Simulation summary

With r2SCAN with hybrid band edges, we obtain for 4H-SiC with a Si0.8Ti0.2O2 overlayer (remark: a learned potential made the glass) a hole tunneling barrier of 2.984 eV.